DFT results

## Rb2CuBr3Cl [Amm2], at the lattice parameters of Rb2AgBr3Cl
r²SCAN results
remark: without LO-TO splitting
ω_max(Γ): 271 cm^-1

## CaNiZn4 [P-6m2]
GGA-PBEsol results
K0: 86 GPa

## HfIrSn [F-43m]
GGA-PBEsol results
volume: 20.8 Å³ per atom

## AuSnSb [F-43m]
HSE06 results
N(E) within ~0.2 eV of EF: 0.288 states/eV per atom
⟨vF⟩: 6.507 10⁵ m/s